Relaxed structures from a DFT study of Ge on Si's site at the C core of the basal 90° Shockley partial in SiC (P63mc)

They can include metastable forms and reference structures, such as a clean host or a free molecule. Learned potentials proposed many of the starting structures, and made any amorphous part.

The defect in the dipole's cell (C448GeSi447, charge -2), relaxed in r2SCAN:
896
Lattice="19.5304 -20.1947 -1.4829 17.7455 20.1947 1.5496 0 0 12.3107" pbc="T T T"
C 7.015 -2.976 -0.072
Si 5.336 -2.252 -0.086
C 19.101 -17.97 -0.019
Si 20.898 -17.347 -0.02
C 20.983 -15.451 0
C 15.69 -15.424 -0.002
Si 17.462 -14.802 0.002
Si 22.777 -14.828 0.006
C 17.5 -12.908 0.019
C 22.815 -12.921 0.027
Si 15.736 -12.277 0.019
Si 21.043 -12.287 0.025
Si 26.389 -12.31 0.046
C 10.43 -10.417 0.025
C 15.737 -10.398 0.034
C 21.053 -10.391 0.04
Si 13.963 -9.781 0.033
Si 19.273 -9.76 0.04
Si 24.62 -9.744 0.048
C 8.649 -7.953 0.007
C 13.943 -7.903 0.046
Si 10.422 -7.357 0.035
C 31.813 -5.316 0.035
Si 6.938 -4.848 -0.025
Si 28.18 -4.564 0.04
C 33.736 -2.812 0.008
C 28.17 -2.593 0.015
Si 31.967 -2.146 -0.003
C 26.399 -10.392 0.051
C 19.252 -7.864 0.055
C 24.616 -7.828 0.06
C 29.973 -7.821 0.053
Si 15.698 -7.26 0.054
Si 21.024 -7.229 0.06
Si 26.4 -7.171 0.062
C 10.416 -5.512 0.054
C 15.649 -5.378 0.073
C 20.97 -5.339 0.076
C 26.384 -5.253 0.072
Si 12.143 -4.821 0.074
Si 17.396 -4.729 0.077
Si 22.739 -4.69 0.082
C 12.094 -2.94 0.111
C 17.287 -2.838 0.094
C 22.62 -2.799 0.103
Si 10.328 -2.41 0.138
Si 15.495 -2.22 0.102
Si 20.796 -2.186 0.099
Si 26.218 -2.063 0.11
C 15.293 -0.335 0.114
C 20.572 -0.304 0.112
Si 13.48 0.276 0.149
Si 18.772 0.321 0.106
C 25.814 -0.221 0.233
Si 24.038 0.365 0.153
C 9.929 -0.579 0.412
C 8.327 -0.557 1.133
C 2.919 -0.318 1.427
C 29.639 -0.189 1.379
Si 4.753 0.289 1.387
C 4.927 2.183 1.44
Si 6.769 2.753 1.448
Si 18.243 -17.334 1.522
C 23.657 -15.473 1.541
C 18.329 -15.441 1.538
Si 14.832 -14.779 1.54
Si 20.11 -14.813 1.542
Si 7.769 -7.347 1.541
C 7.782 -5.494 1.525
C 4.434 -2.877 1.461
C 31.001 -2.758 1.546
Si 7.905 -2.385 1.455
Si 2.712 -2.213 1.464
Si 34.668 -2.184 1.541
Si 29.209 -2.037 1.523
C 34.88 -0.292 1.513
Si 36.679 0.332 1.52
Si 31.413 0.384 1.469
C 31.588 2.275 1.519
Si 33.357 2.88 1.53
Si 28.165 3.013 1.537
C 6.822 4.673 1.5
C 8.635 7.229 1.549
C 12.207 9.782 1.549
Si 10.43 10.443 1.543
C 15.799 12.309 1.534
C 21.1 12.283 1.538
Si 17.584 12.932 1.532
Si 22.873 12.889 1.539
Si 12.241 12.978 1.532
C 17.643 14.823 1.514
C 22.91 14.763 1.519
Si 14.098 15.487 1.512
Si 19.434 15.452 1.51
C 19.55 17.347 1.484
Si 17.808 17.995 1.485
C 14.858 -12.894 1.556
C 20.152 -12.913 1.56
C 25.489 -12.944 1.579
Si 13.091 -12.274 1.556
Si 18.384 -12.284 1.561
Si 23.714 -12.295 1.57
C 13.089 -10.407 1.569
C 18.39 -10.395 1.576
C 23.726 -10.388 1.583
Si 11.313 -9.807 1.567
Si 16.614 -9.766 1.576
Si 21.943 -9.754 1.583
Si 27.292 -9.743 1.593
C 11.303 -7.945 1.576
C 16.59 -7.877 1.591
C 21.929 -7.85 1.596
C 27.296 -7.815 1.598
Si 13.056 -7.299 1.587
Si 18.353 -7.243 1.597
Si 23.708 -7.206 1.601
Si 29.079 -7.164 1.591
C 13.026 -5.43 1.607
C 18.298 -5.357 1.614
C 23.666 -5.309 1.616
C 29.093 -5.231 1.581
Si 9.548 -4.914 1.595
Si 14.758 -4.755 1.616
Si 20.056 -4.713 1.618
Si 30.924 -4.655 1.571
Si 25.446 -4.639 1.619
C 9.569 -3.093 1.645
C 14.671 -2.866 1.638
C 19.937 -2.822 1.636
C 25.349 -2.745 1.646
Si 18.13 -2.202 1.637
Si 23.487 -2.151 1.645
C 17.925 -0.317 1.648
C 10.568 2.069 1.569
C 15.942 2.201 1.633
C 21.247 2.23 1.627
C 26.429 2.387 1.622
Si 12.326 2.772 1.619
Si 17.703 2.835 1.624
Si 22.989 2.874 1.626
C 12.246 4.678 1.593
C 17.616 4.726 1.6
C 22.921 4.76 1.6
C 28.179 4.867 1.55
Si 8.627 5.297 1.554
Si 14.025 5.333 1.593
Si 19.381 5.364 1.597
Si 24.667 5.426 1.591
Si 29.947 5.447 1.55
C 13.995 7.242 1.573
C 19.34 7.258 1.578
C 24.643 7.299 1.577
C 29.955 7.319 1.565
Si 12.206 7.868 1.565
Si 17.56 7.879 1.574
Si 22.871 7.893 1.576
Si 28.18 7.919 1.566
C 17.551 9.771 1.557
C 22.857 9.765 1.563
Si 15.776 10.408 1.551
Si 21.09 10.397 1.556
Si 26.398 10.379 1.566
Si 12.891 -2.265 1.655
C 12.675 -0.382 1.685
C 23.203 -0.278 1.682
Si 16.115 0.305 1.659
Si 21.414 0.337 1.654
Si 10.84 0.178 1.793
Si 26.632 0.53 1.809
Si 7.522 0.177 2.834
C 5.592 -0.363 2.891
Si 28.816 0.541 2.888
C 7.017 -2.97 3.003
Si 5.335 -2.246 2.988
C 32.246 -0.262 3.017
Si 2.066 0.318 2.976
Si 34.035 0.348 3.048
C 7.624 2.08 2.982
C 2.236 2.212 2.997
Si 4.053 2.82 2.992
Si 5.932 5.329 3.04
Si 22.072 15.425 3.05
Si 16.777 15.465 3.05
C 16.893 17.362 3.028
C 19.101 -17.97 3.059
Si 20.899 -17.348 3.058
C 20.984 -15.452 3.078
C 15.69 -15.424 3.076
Si 17.462 -14.803 3.08
Si 22.777 -14.829 3.083
C 17.5 -12.908 3.097
C 22.815 -12.921 3.104
Si 15.736 -12.277 3.097
Si 21.043 -12.287 3.103
Si 26.388 -12.311 3.125
C 10.429 -10.416 3.103
C 15.737 -10.397 3.112
C 21.053 -10.391 3.118
C 26.399 -10.393 3.129
Si 13.963 -9.78 3.111
Si 19.273 -9.76 3.118
Si 24.62 -9.745 3.126
C 8.649 -7.95 3.085
C 13.943 -7.902 3.126
C 19.252 -7.864 3.133
C 24.616 -7.828 3.137
C 29.973 -7.822 3.13
Si 10.421 -7.35 3.115
Si 15.697 -7.26 3.133
Si 21.024 -7.229 3.138
Si 26.4 -7.171 3.139
C 10.416 -5.503 3.135
C 26.384 -5.253 3.15
C 31.813 -5.316 3.112
Si 6.941 -4.838 3.05
Si 12.147 -4.817 3.149
Si 28.18 -4.564 3.118
C 33.737 -2.812 3.085
C 28.17 -2.593 3.093
Si 31.968 -2.146 3.074
C 34.206 2.24 3.067
C 29.009 2.397 3.059
Ge 9.547 2.667 3.133
Si 30.764 2.939 3.063
C 9.531 4.688 3.108
C 14.937 4.708 3.138
C 20.276 4.738 3.14
C 25.546 4.829 3.131
C 30.813 4.816 3.085
Si 11.326 5.306 3.124
Si 16.71 5.351 3.135
Si 22.033 5.38 3.136
Si 27.301 5.462 3.097
C 11.316 7.229 3.106
C 16.672 7.251 3.115
C 21.996 7.267 3.118
C 27.295 7.325 3.104
Si 9.531 7.867 3.092
Si 14.885 7.872 3.111
Si 20.221 7.883 3.115
Si 25.521 7.91 3.112
C 9.537 9.792 3.082
C 14.882 9.772 3.093
C 20.208 9.767 3.098
C 25.512 9.772 3.106
Si 13.105 10.418 3.087
Si 18.439 10.403 3.093
Si 23.739 10.387 3.099
C 13.126 12.33 3.073
C 18.458 12.299 3.074
C 23.74 12.259 3.083
Si 14.919 12.945 3.07
Si 20.235 12.919 3.073
C 14.975 14.84 3.054
C 20.289 14.806 3.053
C 15.648 -5.378 3.153
C 20.97 -5.339 3.154
Si 17.394 -4.728 3.157
Si 22.739 -4.69 3.16
C 12.105 -2.949 3.183
C 17.283 -2.837 3.176
C 22.62 -2.799 3.181
Si 10.345 -2.369 3.191
Si 15.487 -2.221 3.185
Si 20.795 -2.185 3.177
Si 26.218 -2.063 3.187
C 15.269 -0.337 3.209
C 20.571 -0.303 3.191
Si 13.435 0.265 3.249
Si 18.77 0.321 3.186
Si 24.038 0.365 3.23
C 13.246 2.165 3.182
C 18.606 2.215 3.166
C 23.864 2.259 3.169
Si 15.018 2.812 3.169
Si 20.358 2.85 3.162
Si 25.572 2.962 3.159
C 10.196 -0.555 3.312
C 25.814 -0.221 3.31
C 7.973 -0.539 4.405
C 4.433 -2.875 4.541
Si 2.71 -2.214 4.543
C 2.912 -0.32 4.509
C 29.64 -0.19 4.456
Si 4.743 0.281 4.469
Si 31.414 0.384 4.546
C 4.923 2.178 4.529
Si 6.762 2.755 4.536
C 18.001 19.891 4.539
Si 18.243 -17.334 4.6
C 23.655 -15.471 4.619
C 18.329 -15.441 4.616
Si 14.832 -14.778 4.617
Si 20.111 -14.813 4.619
C 14.858 -12.894 4.633
C 20.152 -12.913 4.638
Si 13.091 -12.274 4.634
Si 18.384 -12.284 4.638
Si 23.713 -12.295 4.648
C 13.088 -10.406 4.647
Si 11.313 -9.806 4.644
Si 7.77 -7.34 4.618
C 7.782 -5.485 4.604
Si 30.924 -4.655 4.649
C 31.001 -2.758 4.623
Si 7.861 -2.352 4.555
Si 34.668 -2.185 4.619
Si 29.21 -2.037 4.601
C 34.881 -0.292 4.591
Si 36.68 0.332 4.597
C 31.588 2.275 4.597
Si 33.358 2.88 4.607
Si 28.165 3.013 4.614
C 6.819 4.674 4.577
C 28.179 4.867 4.628
Si 8.624 5.293 4.638
Si 29.947 5.447 4.628
C 8.634 7.227 4.634
C 29.955 7.319 4.642
Si 12.205 7.866 4.644
Si 28.18 7.919 4.644
C 12.207 9.78 4.629
C 17.55 9.77 4.634
C 22.857 9.767 4.64
Si 10.429 10.442 4.621
Si 15.776 10.407 4.629
Si 21.091 10.398 4.634
Si 26.398 10.382 4.644
C 15.8 12.309 4.612
C 21.101 12.284 4.616
Si 17.584 12.932 4.61
Si 22.874 12.892 4.617
Si 12.241 12.978 4.609
C 17.643 14.823 4.592
C 22.911 14.767 4.596
Si 14.098 15.487 4.59
Si 19.435 15.452 4.587
C 19.551 17.347 4.56
Si 17.809 17.995 4.562
C 25.488 -12.944 4.657
C 18.39 -10.395 4.653
C 23.726 -10.388 4.661
Si 16.614 -9.765 4.654
Si 21.943 -9.754 4.66
Si 27.292 -9.743 4.671
C 11.303 -7.944 4.653
C 16.59 -7.877 4.67
C 21.929 -7.85 4.674
C 27.297 -7.815 4.676
Si 13.054 -7.297 4.667
Si 18.353 -7.243 4.674
Si 23.708 -7.206 4.678
Si 29.08 -7.164 4.668
C 13.021 -5.427 4.69
C 18.297 -5.356 4.692
C 23.666 -5.31 4.694
C 29.093 -5.232 4.658
Si 9.542 -4.885 4.666
Si 14.753 -4.752 4.696
Si 20.056 -4.713 4.696
Si 25.446 -4.639 4.697
C 9.554 -3.045 4.713
C 14.657 -2.863 4.723
C 19.936 -2.821 4.714
C 25.349 -2.745 4.724
Si 12.868 -2.258 4.736
Si 18.128 -2.202 4.716
Si 23.487 -2.151 4.723
C 17.922 -0.317 4.727
Si 16.109 0.305 4.741
Si 21.414 0.337 4.732
C 15.94 2.2 4.712
C 21.248 2.23 4.705
C 26.429 2.388 4.699
Si 12.306 2.752 4.72
Si 17.701 2.835 4.702
Si 22.989 2.874 4.704
C 12.235 4.665 4.672
C 17.616 4.726 4.678
C 22.921 4.761 4.678
Si 14.018 5.326 4.672
Si 19.38 5.364 4.675
Si 24.667 5.427 4.668
C 13.992 7.238 4.651
C 19.34 7.258 4.656
C 24.643 7.3 4.654
Si 17.559 7.878 4.652
Si 22.871 7.893 4.654
C 12.589 -0.385 4.822
C 23.204 -0.278 4.76
C 10.531 2.06 4.77
Si 10.646 0.155 4.89
Si 26.633 0.53 4.885
Si 7.355 0.212 5.922
C 5.519 -0.356 6.035
Si 28.817 0.541 5.965
C 19.1 -17.97 6.138
Si 20.897 -17.347 6.138
Si 6.93 -4.85 6.132
C 6.994 -2.992 6.096
Si 5.317 -2.253 6.081
C 32.246 -0.262 6.095
Si 2.061 0.318 6.059
Si 34.036 0.348 6.126
C 7.652 2.11 6.079
C 2.233 2.211 6.078
C 34.206 2.239 6.144
C 29.009 2.397 6.136
Si 4.048 2.822 6.074
Si 30.764 2.939 6.141
Si 5.93 5.331 6.117
Si 14.919 12.945 6.148
C 14.975 14.84 6.131
C 20.288 14.807 6.131
Si 22.071 15.426 6.128
Si 16.777 15.465 6.127
C 16.894 17.362 6.106
C 20.983 -15.451 6.156
C 15.69 -15.424 6.153
Si 17.462 -14.803 6.157
Si 22.776 -14.827 6.161
C 17.5 -12.908 6.174
C 22.815 -12.92 6.182
Si 15.736 -12.277 6.175
Si 21.042 -12.286 6.18
Si 26.389 -12.314 6.202
C 10.429 -10.416 6.179
C 15.737 -10.397 6.189
C 21.053 -10.391 6.195
C 26.4 -10.395 6.207
Si 13.963 -9.78 6.189
Si 19.273 -9.76 6.196
Si 24.62 -9.745 6.203
C 8.648 -7.95 6.162
C 13.943 -7.902 6.203
C 19.252 -7.864 6.211
C 24.617 -7.829 6.215
C 29.973 -7.822 6.208
Si 10.418 -7.348 6.187
Si 15.697 -7.259 6.211
Si 21.024 -7.229 6.215
Si 26.401 -7.172 6.217
C 10.408 -5.498 6.206
C 15.647 -5.377 6.231
C 20.97 -5.339 6.232
C 26.385 -5.253 6.227
C 31.813 -5.316 6.19
Si 12.136 -4.813 6.228
Si 17.393 -4.727 6.234
Si 22.739 -4.69 6.237
Si 28.18 -4.564 6.196
C 33.737 -2.812 6.163
C 28.171 -2.594 6.17
Si 31.968 -2.146 6.152
C 18.606 2.215 6.243
C 23.864 2.259 6.246
Si 9.53 2.671 6.225
Si 15.021 2.813 6.248
Si 20.358 2.85 6.24
Si 25.572 2.962 6.236
C 9.522 4.619 6.191
C 14.936 4.708 6.216
C 20.276 4.738 6.217
C 25.546 4.829 6.208
C 30.814 4.816 6.163
Si 11.316 5.289 6.202
Si 16.709 5.351 6.213
Si 22.033 5.38 6.213
Si 27.302 5.462 6.175
C 11.309 7.219 6.183
C 16.671 7.251 6.193
C 21.996 7.267 6.195
C 27.295 7.325 6.182
Si 9.53 7.868 6.171
Si 14.884 7.871 6.188
Si 20.221 7.883 6.192
Si 25.521 7.911 6.19
C 9.537 9.792 6.161
C 14.882 9.772 6.17
C 20.208 9.767 6.175
C 25.512 9.773 6.183
Si 13.105 10.418 6.165
Si 18.439 10.403 6.17
Si 23.74 10.388 6.176
C 13.126 12.329 6.151
C 18.457 12.299 6.151
C 23.741 12.262 6.16
Si 20.235 12.919 6.15
C 12.077 -2.931 6.27
C 17.28 -2.836 6.254
C 22.62 -2.799 6.259
Si 10.306 -2.397 6.292
Si 15.482 -2.218 6.262
Si 20.795 -2.185 6.255
Si 26.218 -2.063 6.265
C 15.262 -0.334 6.29
C 20.571 -0.303 6.268
Si 13.424 0.27 6.327
Si 18.77 0.322 6.263
Si 24.039 0.365 6.308
C 13.253 2.167 6.266
C 25.815 -0.221 6.388
C 9.869 -0.572 6.578
C 8.269 -0.556 7.297
C 29.64 -0.19 7.533
C 4.422 -2.881 7.626
Si 7.877 -2.39 7.609
Si 2.702 -2.215 7.627
C 2.892 -0.318 7.605
Si 4.705 0.295 7.572
Si 31.414 0.384 7.623
C 4.919 2.189 7.613
Si 6.764 2.774 7.615
C 19.549 17.348 7.64
Si 17.807 17.995 7.64
C 17.998 19.89 7.619
Si 18.241 -17.334 7.678
C 23.653 -15.467 7.7
C 18.328 -15.441 7.694
Si 14.832 -14.779 7.695
Si 20.11 -14.812 7.698
C 14.858 -12.894 7.711
C 20.152 -12.912 7.716
C 25.488 -12.941 7.736
Si 13.091 -12.274 7.711
Si 18.383 -12.283 7.716
Si 23.713 -12.293 7.726
C 13.088 -10.406 7.724
C 18.389 -10.394 7.731
C 23.726 -10.387 7.739
Si 11.312 -9.805 7.72
Si 16.614 -9.765 7.731
Si 21.943 -9.753 7.738
Si 27.292 -9.744 7.749
C 11.301 -7.943 7.727
C 16.59 -7.876 7.747
Si 7.767 -7.35 7.696
Si 13.053 -7.296 7.742
Si 29.08 -7.164 7.746
C 7.778 -5.498 7.682
C 29.093 -5.232 7.736
Si 30.924 -4.655 7.726
C 31.001 -2.758 7.701
Si 34.668 -2.185 7.697
Si 29.21 -2.037 7.678
C 34.88 -0.292 7.669
Si 36.678 0.332 7.677
C 31.588 2.275 7.674
Si 33.358 2.88 7.685
Si 28.165 3.013 7.692
C 6.814 4.683 7.661
C 28.179 4.867 7.705
Si 8.624 5.284 7.714
Si 14.019 5.328 7.749
Si 24.667 5.427 7.746
Si 29.947 5.447 7.705
C 8.636 7.22 7.709
C 13.991 7.238 7.729
C 19.34 7.258 7.733
C 24.643 7.3 7.731
C 29.955 7.319 7.72
Si 12.203 7.863 7.72
Si 17.559 7.879 7.729
Si 22.871 7.893 7.731
Si 28.18 7.919 7.722
C 12.206 9.778 7.705
C 17.55 9.77 7.711
C 22.857 9.766 7.717
Si 10.429 10.442 7.699
Si 15.776 10.407 7.706
Si 21.09 10.396 7.711
Si 26.398 10.382 7.721
C 15.799 12.309 7.689
C 21.099 12.282 7.693
Si 17.584 12.932 7.687
Si 22.871 12.888 7.695
Si 12.242 12.978 7.687
C 17.643 14.823 7.669
C 22.904 14.76 7.676
Si 14.098 15.487 7.667
Si 19.434 15.452 7.665
C 21.929 -7.85 7.752
C 27.297 -7.816 7.753
Si 18.353 -7.243 7.752
Si 23.708 -7.206 7.756
C 13.019 -5.424 7.764
C 18.297 -5.356 7.769
C 23.666 -5.31 7.771
Si 9.539 -4.913 7.751
Si 14.751 -4.751 7.772
Si 20.056 -4.713 7.774
Si 25.447 -4.639 7.774
C 9.551 -3.086 7.81
C 14.651 -2.86 7.799
C 19.936 -2.821 7.791
C 25.349 -2.745 7.801
Si 12.862 -2.26 7.816
Si 18.129 -2.201 7.792
Si 23.488 -2.151 7.8
C 17.923 -0.316 7.804
C 23.205 -0.278 7.837
Si 16.111 0.307 7.815
Si 21.417 0.337 7.808
C 10.505 2.083 7.801
C 15.944 2.202 7.789
C 21.249 2.23 7.782
C 26.429 2.388 7.777
Si 12.302 2.762 7.788
Si 17.704 2.836 7.779
Si 22.99 2.874 7.781
C 12.236 4.67 7.75
C 17.616 4.727 7.755
C 22.922 4.761 7.755
Si 19.381 5.364 7.752
C 12.572 -0.379 7.893
Si 10.688 0.18 8.015
Si 26.633 0.53 7.964
Si 7.481 0.204 8.927
Si 28.816 0.541 9.042
Si 5.327 -2.254 9.148
C 5.601 -0.359 9.062
Si 2.053 0.321 9.145
C 7.678 2.107 9.138
C 19.098 -17.969 9.216
Si 20.895 -17.344 9.215
C 15.69 -15.424 9.231
C 20.982 -15.449 9.234
Si 17.462 -14.802 9.235
Si 22.775 -14.825 9.24
C 8.648 -7.954 9.24
Si 6.934 -4.852 9.207
C 7.005 -2.982 9.164
C 33.736 -2.812 9.241
C 28.171 -2.594 9.248
Si 31.967 -2.146 9.23
C 32.245 -0.262 9.173
Si 34.034 0.348 9.204
C 2.232 2.215 9.158
C 34.205 2.24 9.222
C 29.009 2.397 9.214
Si 4.048 2.829 9.154
Si 30.764 2.939 9.218
C 30.814 4.816 9.24
Si 5.928 5.335 9.199
Si 9.53 7.866 9.248
C 9.537 9.791 9.238
C 14.882 9.772 9.247
Si 13.105 10.417 9.242
Si 18.438 10.403 9.247
C 13.126 12.329 9.228
C 18.456 12.298 9.229
C 23.739 12.257 9.238
Si 14.919 12.945 9.225
Si 20.233 12.918 9.228
C 14.975 14.84 9.209
C 20.285 14.805 9.21
Si 22.066 15.421 9.207
Si 16.777 15.465 9.205
C 16.893 17.362 9.185
C 17.5 -12.908 9.252
C 22.814 -12.919 9.261
Si 15.736 -12.277 9.252
Si 21.042 -12.286 9.258
Si 26.389 -12.313 9.281
C 10.429 -10.417 9.257
C 15.737 -10.397 9.267
C 21.053 -10.39 9.273
C 26.4 -10.394 9.285
Si 13.963 -9.78 9.266
Si 19.273 -9.76 9.273
Si 24.62 -9.745 9.281
C 13.942 -7.902 9.279
C 19.252 -7.864 9.288
C 24.617 -7.829 9.293
C 29.973 -7.822 9.285
Si 10.421 -7.356 9.267
Si 15.697 -7.259 9.287
Si 21.024 -7.229 9.293
Si 26.401 -7.171 9.295
C 10.412 -5.51 9.287
C 15.647 -5.376 9.306
C 20.97 -5.339 9.309
C 26.385 -5.253 9.305
C 31.813 -5.316 9.267
Si 12.139 -4.818 9.307
Si 17.394 -4.727 9.311
Si 22.74 -4.69 9.314
Si 28.18 -4.564 9.273
C 12.083 -2.935 9.348
C 17.28 -2.836 9.329
C 22.621 -2.799 9.336
Si 15.483 -2.219 9.337
Si 20.797 -2.185 9.331
Si 26.218 -2.063 9.342
C 20.575 -0.303 9.344
Si 18.776 0.322 9.337
C 13.25 2.17 9.335
C 18.61 2.216 9.32
C 23.864 2.259 9.324
Si 9.544 2.687 9.29
Si 15.023 2.816 9.321
Si 20.36 2.851 9.317
Si 25.572 2.962 9.314
C 9.527 4.626 9.27
C 14.937 4.71 9.293
C 20.277 4.738 9.295
C 25.546 4.829 9.286
Si 11.32 5.294 9.281
Si 16.711 5.352 9.29
Si 22.033 5.38 9.291
Si 27.302 5.462 9.252
C 11.31 7.22 9.262
C 16.672 7.252 9.27
C 21.997 7.268 9.273
C 27.295 7.325 9.259
Si 14.885 7.872 9.265
Si 20.221 7.883 9.269
Si 25.521 7.91 9.267
C 20.207 9.767 9.253
C 25.512 9.772 9.261
Si 23.739 10.385 9.254
Si 10.316 -2.408 9.375
C 15.261 -0.334 9.36
Si 13.428 0.275 9.401
Si 24.039 0.365 9.386
C 25.815 -0.221 9.466
C 9.896 -0.577 9.669
C 8.306 -0.559 10.35
C 29.639 -0.19 10.611
Si 4.756 0.291 10.626
C 4.433 -2.877 10.698
Si 7.891 -2.391 10.684
Si 2.71 -2.214 10.701
C 2.923 -0.318 10.668
C 34.877 -0.291 10.748
Si 31.413 0.384 10.701
C 4.933 2.185 10.682
Si 6.778 2.765 10.687
C 6.819 4.678 10.734
C 17.642 14.823 10.748
Si 14.098 15.487 10.745
Si 19.432 15.451 10.744
C 19.546 17.346 10.721
Si 17.805 17.995 10.721
C 17.993 19.891 10.702
Si 18.241 -17.333 10.756
C 23.655 -15.47 10.774
C 18.328 -15.44 10.772
Si 14.832 -14.779 10.773
Si 20.109 -14.812 10.776
C 14.858 -12.894 10.789
C 20.152 -12.912 10.794
C 25.488 -12.944 10.812
Si 13.091 -12.274 10.789
Si 18.383 -12.283 10.794
Si 23.713 -12.294 10.804
C 13.089 -10.408 10.801
C 18.389 -10.394 10.809
C 23.726 -10.388 10.817
Si 11.313 -9.808 10.799
Si 16.614 -9.766 10.809
Si 21.943 -9.753 10.816
Si 27.292 -9.742 10.826
C 11.303 -7.947 10.806
C 16.59 -7.877 10.823
C 21.929 -7.85 10.829
C 27.297 -7.815 10.831
Si 7.768 -7.35 10.774
Si 13.055 -7.299 10.82
Si 18.353 -7.243 10.829
Si 23.708 -7.206 10.834
Si 29.08 -7.164 10.823
C 7.779 -5.497 10.758
C 13.022 -5.427 10.841
C 18.298 -5.357 10.846
C 23.666 -5.309 10.849
C 29.093 -5.231 10.814
Si 9.544 -4.919 10.829
Si 14.754 -4.753 10.849
Si 30.924 -4.655 10.804
C 31.001 -2.758 10.779
Si 34.666 -2.185 10.775
Si 29.209 -2.037 10.756
Si 36.674 0.333 10.756
C 31.588 2.275 10.752
Si 33.357 2.88 10.763
Si 28.165 3.013 10.769
C 12.24 4.673 10.827
C 17.618 4.728 10.833
C 22.921 4.761 10.833
C 28.179 4.867 10.783
Si 8.628 5.286 10.792
Si 14.022 5.331 10.827
Si 19.382 5.365 10.83
Si 24.667 5.426 10.824
Si 29.947 5.447 10.783
C 8.636 7.222 10.786
C 13.993 7.24 10.807
C 19.341 7.258 10.811
C 24.643 7.299 10.809
C 29.955 7.319 10.798
Si 12.204 7.865 10.799
Si 17.56 7.879 10.807
Si 22.871 7.892 10.809
Si 28.18 7.919 10.799
C 12.207 9.78 10.783
C 17.551 9.771 10.789
C 22.857 9.765 10.795
Si 10.43 10.443 10.776
Si 15.776 10.408 10.784
Si 21.09 10.396 10.789
Si 26.398 10.379 10.799
C 15.799 12.309 10.767
C 21.099 12.282 10.771
Si 17.583 12.931 10.765
Si 22.872 12.886 10.772
Si 12.241 12.978 10.764
C 22.906 14.761 10.753
Si 20.057 -4.713 10.851
Si 25.447 -4.639 10.852
C 9.559 -3.092 10.886
C 14.658 -2.862 10.875
C 19.938 -2.822 10.867
C 25.349 -2.745 10.879
Si 12.872 -2.261 10.894
Si 18.132 -2.201 10.867
Si 23.487 -2.151 10.878
C 17.931 -0.316 10.875
C 23.204 -0.278 10.915
Si 16.125 0.308 10.884
Si 21.416 0.337 10.887
C 10.516 2.085 10.86
C 15.948 2.203 10.861
C 21.248 2.23 10.86
C 26.429 2.387 10.855
Si 12.31 2.766 10.862
Si 17.707 2.837 10.854
Si 22.989 2.874 10.859
C 12.593 -0.377 10.966
Si 26.632 0.53 11.042
Si 10.713 0.181 11.101
Si 7.505 0.203 12.013
C 5.62 -0.36 12.134
Si 28.816 0.541 12.12
Si 2.065 0.32 12.212
C 7.691 2.104 12.213
C 2.234 2.214 12.23
Si 4.05 2.825 12.225
C 32.244 -0.262 12.251
Si 34.033 0.348 12.283
C 34.205 2.24 12.3
C 29.008 2.397 12.292
Si 30.764 2.939 12.296
C 9.531 4.628 12.346
C 30.813 4.816 12.318
Si 5.931 5.33 12.275
Si 27.302 5.462 12.33
C 11.312 7.224 12.339
C 16.673 7.253 12.348
C 27.295 7.325 12.337
Si 9.531 7.87 12.324
Si 14.886 7.873 12.343
Si 20.221 7.883 12.348
Si 25.521 7.91 12.345
C 9.538 9.793 12.315
C 14.882 9.773 12.325
C 20.208 9.767 12.331
C 25.511 9.771 12.339
Si 13.105 10.419 12.319
Si 18.439 10.403 12.325
Si 23.739 10.385 12.332
C 13.126 12.33 12.305
C 18.457 12.298 12.307
C 23.739 12.257 12.316
Si 14.919 12.945 12.303
Si 20.235 12.918 12.306
C 14.975 14.84 12.287
C 20.288 14.806 12.287
Si 22.07 15.423 12.284
Si 16.776 15.465 12.283
C 16.891 17.361 12.263
C 13.269 2.173 12.403
C 18.606 2.215 12.399
C 23.864 2.259 12.402
Si 9.561 2.687 12.355
Si 15.031 2.819 12.395
Si 20.358 2.85 12.395
Si 25.572 2.962 12.392
C 14.942 4.713 12.37
C 20.276 4.738 12.373
C 25.546 4.829 12.364
Si 11.323 5.297 12.358
Si 16.713 5.354 12.367
Si 22.033 5.38 12.369
C 21.996 7.267 12.351
C 18 19.891 13.773
